Simulation summary

r²SCAN predicts that an O vacancy holding one H (charge 0; as H on metal; the missing O was bonded to 2 Ga and 2 Zn; nearest metals Ga at 1.7 Å, Ga at 1.9 Å, Zn at 2.2 Å, Zn at 2.4 Å and Zn at 3.5 Å) in amorphous GaZnO_x (Ga/Zn = 1/1) (remark: not checked against measurements; a learned potential made the glass; this form is never the stable one in HSE06) has an overall ESR hyperfine broadening from In, Ga and H nuclei (standard deviation σ) of 87.5 mT, a standard deviation of the full EPR spectrum due to In, Ga and H hyperfine splittings excluding the largest-contributing nucleus of 12.5 mT and a spin participation ratio (as a fraction of a cell of about 160 atoms) of 0.044.
LAK on r²SCAN geometries gives an O vacancy with one H 2.5 Å away (charge 0; as H on metal; the missing O was bonded to 2 Ga and 1 Zn; the metals nearest to the vacant site are Ga at 1.7 Å, Ga at 1.8 Å, Zn at 2.4 Å, Ga at 2.9 Å and Ga at 3.1 Å) in amorphous Ga-Zn oxide (Ga:Zn = 5:1) (remark: not checked against measurements; a learned potential made the glass; this form is never the stable one in HSE06) an overall ESR hyperfine broadening from In, Ga and H nuclei (standard deviation σ) of 50.1 mT, a standard deviation of the full EPR spectrum due to In, Ga and H hyperfine splittings excluding the largest-contributing nucleus of 20.0 mT and a spin participation ratio (as a fraction of a cell of about 170 atoms) of 0.045.
HSE06 on r²SCAN geometries gives an O vacancy holding one H (charge 0; as H on metal; the missing O was bonded to 2 In and 1 Zn; nearest metals In at 1.6 Å, Zn at 2.4 Å, In at 2.4 Å, Ga at 3.0 Å and In at 3.7 Å) in low-density amorphous InGaZnO4 (4.75 g/cm³) (remark: not checked against measurements; a learned potential made the glass; it may ionize in a larger cell; this form is never the stable one in HSE06) an overall ESR hyperfine broadening from In, Ga and H nuclei (standard deviation σ) of 317.6 mT, a standard deviation of the full EPR spectrum due to In, Ga and H hyperfine splittings excluding the largest-contributing nucleus of 78.2 mT and a spin participation ratio (as a fraction of a cell of about 170 atoms) of 0.047.
HSE06 on r²SCAN geometries gives an O vacancy holding one H (charge 0; as H on metal; the missing O was bonded to 1 Ga and 3 Zn; nearest metals Zn at 1.6 Å, Ga at 1.9 Å, Zn at 2.3 Å, Zn at 2.3 Å and Ga at 3.2 Å) in amorphous GaZnO_x (Ga/Zn = 1/5) (remark: not checked against measurements; a learned potential made the glass; it may ionize in a larger cell; this form is never the stable one in HSE06) an overall ESR hyperfine broadening from In, Ga and H nuclei (standard deviation σ) of 114.2 mT, a standard deviation of the full EPR spectrum due to In, Ga and H hyperfine splittings excluding the largest-contributing nucleus of 4.0 mT and a spin participation ratio (as a fraction of a cell of about 150 atoms) of 0.033.
r²SCAN gives an O vacancy with one H 4.0 Å away (charge 0; as H on metal; the missing O was bonded to 2 In and 2 Zn; the metals nearest to the vacant site are Ga at 1.8 Å, In at 2.0 Å, Zn at 2.1 Å, Zn at 2.8 Å and Zn at 3.3 Å) in amorphous In-Ga-Zn-O (In:Ga:Zn = 1:1:2) (remark: not checked against measurements; a learned potential made the glass; this form is never the stable one in HSE06) an overall ESR hyperfine broadening from In, Ga and H nuclei (standard deviation σ) of 75.0 mT, a standard deviation of the full EPR spectrum due to In, Ga and H hyperfine splittings excluding the largest-contributing nucleus of 33.4 mT and a spin participation ratio (as a fraction of a cell of about 160 atoms) of 0.065.
LAK on r²SCAN geometries gives an O vacancy holding one H (charge 0; as H on metal; the missing O was bonded to 4 In; nearest metals In at 2.1 Å, In at 2.1 Å, In at 2.1 Å, In at 2.6 Å and In at 2.9 Å) in amorphous In-Ga-Zn-O (In:Ga:Zn = 3:2:1) (remark: not checked against measurements; a learned potential made the glass; it may ionize in a larger cell; this form is never the stable one in HSE06) an overall ESR hyperfine broadening from In, Ga and H nuclei (standard deviation σ) of 338.4 mT, a standard deviation of the full EPR spectrum due to In, Ga and H hyperfine splittings excluding the largest-contributing nucleus of 200.0 mT and a spin participation ratio (as a fraction of a cell of about 170 atoms) of 0.045.